{"formula": "a shorted capacitor of wurtzite Al0.67Sc0.33N (0001) between Ti-ended TiN(111) electrodes", "case": "8 cation planes thick, ordered alloy with zigzag chains of the rarer cation, rock-salt TiN strained to fit the film, single domain, with In in place of all the outermost cations at its top interface, polarized toward the top interface, at the interface that the polarization points away from", "xc": "r²SCAN+rVV10", "remark": "not checked against measurements; the electrode is strained by up to 5.6%; an interface reacted", "areal density of contacts between scandium in the film and titanium in the electrode [per nm²]": 14.5, "shortest distance from a film scandium atom to an electrode titanium atom [Å]": 2.68, "⟨d⟩ of Sc(film)–Ti(electrode) contacts [Å]": 3.17}